Crystal; Symmetry; Case; Functional; Remark; Result
B20 CoSi; P213; (001) surface, 8.9 Å film; optB86b-vdW; doubtful: it includes the strain energy of another functional's geometry; surface energy 2.3 J/m2
CaCd2As2; P-3m1; neutral Cd-on-As antisite, 30-atom cell; DFT (PBE); doubtful: the moment doesn't fit the electron count, so bands are partly filled on this k-mesh; "net spin moment of the cell 1.235 μB; largest spin moment on one atom 0.103 μB"
lithium chloride (LiCl); No. 186; (10-10) surface, 13.6 Å film; HSE06@PBE; -; electron affinity 1.5 eV
(10-10) CdCoO2 surface; No. 166; 4.4 Å film; DFT (PBEsol); -; surface energy 0.8 J/m2